DFT results

According to r2SCAN, NaNpO3 (Im-3) has a theoretical smallest direct gap of 0.60 eV. According to r2SCAN, CsKSr2F6 (Pmc21) has a theoretical density of 3.79 g/cm3, a formation energy ΔEcp relative to the most competing phases of 49 meV/atom and a cohesive energy per atom of 4.69 eV/atom. According to r2SCAN, AsCeRh (P63mc) has an elastic shear modulus of 23 GPa and a tensile modulus of 65 GPa. At the r2SCAN+rVV10 level, AuBiLiNa (Pmmn) shows a theoretical density of 7.74 g/cm3, a formation energy ΔEcp relative to the most competing phases of 35 meV/atom and a cohesive energy per atom of 2.69 eV/atom. At the r2SCAN+rVV10 level, MgSnF4 (C2) shows a heat of formation of -3.11 eV/atom. According to r2SCAN, B6LuTiV (P6/mmm) has a heat of formation of -0.89 eV/atom. According to r2SCAN, AgGa2NaTe4 (I-4) has a V/N of 32.4 A^3/atom. At the r2SCAN+rVV10 level, VNi2Sb3 (Cmcm) shows a V/N of 18.1 A^3/atom. At the r2SCAN level, ferroelectric lithium tantalate shows an elastic shear modulus of 93 GPa and a tensile modulus of 226 GPa. Experiment gives LiTaO3 (R3c) a shear modulus of 92.02 GPa (trigonal, 298 K, Hill average of measured adiabatic single-crystal elastic constants) and a Young's modulus of 200 GPa (approximate value). According to HSE06, rubidium tetrafluoroborate (I-4) has a theoretical VBM–CBM gap of 10.30 eV. According to r2SCAN, AgF11NaPb2 (P-1) has a heat of formation of -2.08 eV/atom. At the PBE level, Cs2Se3 (Cmc21) shows a heat of formation of -0.84 eV/atom.